DFT results

Task: estimate the r2SCAN+rVV10 result for the reaction O-H* + MoO2Cl2 → O-MoO2Cl* + HCl (first ligand exchange) on hydroxylated wurtzite ZnO(10-10), with 3.0 terminal OH, 3.0 bridging OH and 3.0 H2O per nm² (1.34 nm² cell) (remark: other bonds change too).
Answer: length of the new Mo-O bond in the product 1.78 Å